HSE06 on r2SCAN geometries run on C-doped InP (F-43m, 6.25% of In sites substituted, 1.2×10²¹ cm⁻³), periodic array of neutral dopants, at the undoped r2SCAN+rVV10 lattice, site symmetry 3m, no spin-orbit coupling (remark: not checked against measurements) finished: theoretical band gap of the undoped host = 1.393 eV
LAK on r2SCAN geometries run on Ge-doped ZnO (P63mc, 2.08% of Zn sites substituted, 8.8×10²⁰ cm⁻³), periodically doped with neutral impurities, r2SCAN cell parameters from before doping, excluding SOC (remark: not checked against measurements) finished: theoretical band gap of the undoped host = 1.462 eV
HSE06 on r2SCAN geometries run on Ge (Fd-3m) with Al on 1.56% of the Ge sites (6.8×10²⁰ cm⁻³), periodic array of neutral dopants, at the undoped r2SCAN lattice, no spin-orbit coupling, conduction band edge taken at L (remark: not checked against measurements; the band edge that is followed isn't the host's outermost in this method) finished: theoretical band gap of the undoped host = 0.734 eV
TASK on r2SCAN+rVV10 geometries run on 2H-WS2 (P63/mmc) with As on 1% of the S sites (3.7×10²⁰ cm⁻³), bulk layered crystal, periodic array of neutral dopants, at the undoped r2SCAN+rVV10 lattice, no spin-orbit coupling (remark: not checked against measurements) finished: theoretical band gap of the undoped host = 1.374 eV
HSE06 on r2SCAN geometries run on SnO2 (P42/mnm) with Bi on 4.17% of the Sn sites (1.1×10²¹ cm⁻³), periodic array of neutral dopants, at the undoped r2SCAN lattice, no spin-orbit coupling (remark: not checked against measurements) finished: theoretical band gap of the undoped host = 2.828 eV, theoretical gap between the doped cell's filled and empty bands (at the sampled k-points) = 0.400 eV
HSE06 on r2SCAN geometries run on In2O3 (Ia-3) with Lu on 6.25% of the In sites (1.9×10²¹ cm⁻³), periodic array of neutral dopants, site beside 6 O, at the undoped r2SCAN lattice, site symmetry 2, no spin-orbit coupling (remark: not checked against measurements) finished: theoretical band gap of the undoped host = 2.587 eV
HSE06 on r2SCAN geometries run on Ta-doped ZnO (P63mc, 2.08% of Zn sites substituted, 8.8×10²⁰ cm⁻³), periodically repeated neutral impurity with 3m point symmetry, at the pure host's r2SCAN lattice constants, SOC not included (remark: not checked against measurements) finished: theoretical band gap of the undoped host = 2.513 eV
TASK on r2SCAN geometries run on β-Ga2O3 (C2/m) with Sn on 1.67% of the Ga sites (6.3×10²⁰ cm⁻³), periodic array of neutral dopants, site beside 6 O, at the undoped r2SCAN lattice, site symmetry m, no spin-orbit coupling (remark: not checked against measurements) finished: theoretical band gap of the undoped host = 4.060 eV
r2SCAN meta-GGA run on Ge-doped InAs (F-43m, 5.6×10²⁰ cm⁻³, 3.12% of In sites substituted), periodic dopant array, charge state q = 0, cell fixed to the undoped r2SCAN+rVV10 lattice, no SOC (remark: not checked against measurements) finished: theoretical band gap of the undoped host = 0.134 eV
LAK on r2SCAN geometries run on P42/mnm SnO2 with [Si_Sn] = 1.7×10²¹ cm⁻³ (6.25% of Sn sites), periodically doped with neutral impurities, r2SCAN cell parameters from before doping, excluding SOC (remark: not checked against measurements) finished: theoretical band gap of the undoped host = 2.191 eV, theoretical gap between the doped cell's filled and empty bands (at the sampled k-points) = 1.905 eV
r2SCAN meta-GGA run on InGaZnO4 (space group R3m) with 6.25% Al substitution on the In sublattice (7.7×10²⁰ cm⁻³), Ga/Zn layer-ordered crystal, periodic neutral dopants, pristine r2SCAN cell, no SOC (remark: not checked against measurements) finished: theoretical band gap of the undoped host = 1.746 eV, theoretical gap between the doped cell's filled and empty bands (at the sampled k-points) = 1.750 eV
LAK on r2SCAN+rVV10 geometries run on 2H-WS2 (P63/mmc) with P on 1% of the S sites (3.7×10²⁰ cm⁻³), bulk layered crystal, periodic array of neutral dopants, at the undoped r2SCAN+rVV10 lattice, no spin-orbit coupling (remark: not checked against measurements) finished: theoretical band gap of the undoped host = 1.193 eV
TASK on r2SCAN geometries run on In2O3 (Ia-3) with Si on 6.25% of the In sites (1.9×10²¹ cm⁻³), periodic array of neutral dopants, site beside 6 O, at the undoped r2SCAN lattice, site symmetry -3, no spin-orbit coupling (remark: not checked against measurements) finished: theoretical band gap of the undoped host = 2.665 eV
HSE06 on r2SCAN+rVV10 geometries run on chlorine-doped 2H-MoSe2 (P63/mmc) at a doping concentration of 2.0×10²¹ cm⁻³ (6.25% of Se sites), non-SOC calculation, bulk layered phase, ordered array of charge-neutral dopants, undoped lattice constants from r2SCAN+rVV10 (remark: not checked against measurements) finished: theoretical band gap of the undoped host = 1.388 eV
r2SCAN meta-GGA run on ZnO (P63mc) with Zr on 2.78% of the Zn sites (1.2×10²¹ cm⁻³), periodic array of neutral dopants, at the undoped r2SCAN lattice, no spin-orbit coupling (remark: not checked against measurements) finished: theoretical band gap of the undoped host = 1.232 eV
LAK on r2SCAN+rVV10 geometries run on 2H-stacked MoTe2 (P63/mmc) in which tantalum substitutes for 3.12% of the molybdenum atoms (impurity density 4.1×10²⁰ cm⁻³), non-SOC calculation, bulk layered phase, ordered array of charge-neutral dopants, undoped lattice constants from r2SCAN+rVV10 (remark: not checked against measurements) finished: theoretical band gap of the undoped host = 0.942 eV